First-principles data

Task: estimate the binary-encounter-Bethe (BEB) theory on G0W0 levels//ωB97X-D3(BJ) result for gaseous LuO (name: lutetium monoxide) (remark: not checked against measurements).
Answer: total electron ionization cross section at 8 eV 0.220 Å², total electron ionization cross section at 10 eV 0.743 Å², total electron ionization cross section at 12 eV 1.59 Å², total electron ionization cross section at 15 eV 2.66 Å², total electron ionization cross section at 20 eV 4.04 Å² and total electron ionization cross section at 30 eV 5.63 Å²

Q: What does binary-encounter-Bethe (BEB) theory on Hartree-Fock orbitals with an ωB97M-V threshold give for gaseous CoCp(C2Me2)(CO) (name: (2-butyne)(carbonyl)(cyclopentadienyl)cobalt) (remark: not checked against measurements; its ionization threshold is unsure)?
A: The total electron ionization cross section at 8 eV is 0.133 Å², the total electron ionization cross section at 10 eV is 0.814 Å², the total electron ionization cross section at 12 eV is 1.96 Å², the total electron ionization cross section at 15 eV is 3.81 Å², the total electron ionization cross section at 20 eV is 8.40 Å² and the total electron ionization cross section at 30 eV is 16.1 Å².

Q: What does binary-encounter-Bethe (BEB) theory on G0W0 levels//ωB97X-D3(BJ) give for gaseous RuMe3 (name: trimethylruthenium) (remark: not checked against measurements)?
A: The total electron ionization cross section at 8 eV is 0.0452 Å², the total electron ionization cross section at 10 eV is 0.753 Å², the total electron ionization cross section at 12 eV is 1.96 Å², the total electron ionization cross section at 15 eV is 4.24 Å², the total electron ionization cross section at 20 eV is 8.35 Å² and the total electron ionization cross section at 30 eV is 13.6 Å².

Task: estimate the binary-encounter-Bethe (BEB) theory on G0W0 levels//ωB97X-D3(BJ) result for gaseous AlH(iPr) (name: hydrido(isopropyl)aluminium) (remark: not checked against measurements).
Answer: total electron ionization cross section at 8 eV 0.106 Å², total electron ionization cross section at 10 eV 0.563 Å², total electron ionization cross section at 12 eV 1.25 Å², total electron ionization cross section at 15 eV 2.91 Å², total electron ionization cross section at 20 eV 6.10 Å² and total electron ionization cross section at 30 eV 10.2 Å²

Task: estimate the binary-encounter-Bethe (BEB) theory on G0W0 levels//ωB97X-D3(BJ) result for gaseous Te(OiPr)2 (name: diisopropoxotellurium) (remark: not checked against measurements).
Answer: total electron ionization cross section at 8 eV 0.0142 Å², total electron ionization cross section at 10 eV 0.621 Å², total electron ionization cross section at 12 eV 1.58 Å², total electron ionization cross section at 15 eV 4.18 Å², total electron ionization cross section at 20 eV 9.97 Å² and total electron ionization cross section at 30 eV 18.3 Å²

Q: What does binary-encounter-Bethe (BEB) theory on G0W0 levels//ωB97X-D3(BJ) give for gaseous Mo(CO)(CNMe) (name: carbonyl(methyl isocyanide)molybdenum) (remark: not checked against measurements; a ground state's spin is unsure)?
A: The total electron ionization cross section at 8 eV is 0.813 Å², the total electron ionization cross section at 10 eV is 2.28 Å², the total electron ionization cross section at 12 eV is 3.56 Å², the total electron ionization cross section at 15 eV is 5.78 Å², the total electron ionization cross section at 20 eV is 9.57 Å² and the total electron ionization cross section at 30 eV is 14.4 Å².